{"compound": "MoHfAs2O2", "space_group": "#12", "method": "HSE06", "theoretical E_g [eV]": 0.00}
{"compound": "Mg4As2Se", "space_group": "#187", "method": "HSE06+D3(BJ)-ATM", "theoretical E_g [eV]": 1.31}